Computed values

formula, system, theory, remark, average effective coordination number of Si, mean silicon bond length ⟨d⟩ [Å], average Bader charge of Si [e], average change in bond vectors far from the dopants [Å]
a free-standing (101) film of 6 cation layers cut from tetragonal (P42/nmc) HfO2, "indexed on a 3.6 × 3.6 × 5.2 Å cell, with 2 H2O taken up on each face, doped with 1 Si for Hf per 45 Å² cell, dopants in the middle layers", r2SCAN+rVV10, not checked against measurements, 4.0, 1.688, 3.20, 0.08